Computed values

Zr₇C₃N₄ (R3̄m) by PET-MAD-S 1.6 (machine-learned potential) -> lowest optical phonon at the zone centre (negative if imaginary) 75.92 cm⁻¹
Hf₃Si₄C₇ (R3m) by SevenNet-0 (machine-learned potential) -> lowest optical phonon at the zone centre (negative if imaginary) 32.57 cm⁻¹